Compound & Symmetry & Functional & Result \\
\hline
ytterbium orthoarsenate & #141 & DFT (r2SCAN) & mean Bader charge (Yb) 2.28 e; mean Bader charge (As) 2.85 e; mean Bader charge (O) -1.28 e \\
Zn$_{4}$VTi$_{5}$ & #123 & DFT (r2SCAN) & mean Bader charge (Ti) 1.02 e; mean Bader charge (V) -0.67 e; mean Bader charge (Zn) -1.10 e \\
Al$_{3}$Cu$_{2}$NiTi$_{2}$Hf & #38 & DFT (r2SCAN) & mean Bader charge (Hf) 1.48 e; mean Bader charge (Ti) 1.36 e; mean Bader charge (Ni) -3.24 e; mean Bader charge (Cu) -2.38 e; mean Bader charge (Al) 1.27 e \\
TaPdBa$_{4}$O$_{8}$ & #65 & DFT (r2SCAN) & mean Bader charge (Ba) 1.56 e; mean Bader charge (Pd) 1.25 e; mean Bader charge (Ta) 2.92 e; mean Bader charge (O) -1.30 e \\
Sn$_{5}$Zn$_{3}$Ba$_{2}$ & #72 & DFT (r2SCAN) & mean Bader charge (Ba) 1.28 e; mean Bader charge (Zn) -0.14 e; mean Bader charge (Sn) -0.43 e \\
CuScSi & #186 & DFT (r2SCAN) & mean Bader charge (Sc) 1.57 e; mean Bader charge (Cu) -0.63 e; mean Bader charge (Si) -0.94 e \\
InTl$_{2}$SbBr$_{6}$ & #146 & r2SCAN+rVV10 & mean Bader charge (Tl) 0.71 e; mean Bader charge (In) 0.75 e; mean Bader charge (Sb) 1.41 e; mean Bader charge (Br) -0.60 e \\
PtY$_{6}$O$_{12}$ & #148 & DFT (r2SCAN) & mean Bader charge (Y) 2.23 e; mean Bader charge (Pt) 1.98 e; mean Bader charge (O) -1.28 e \\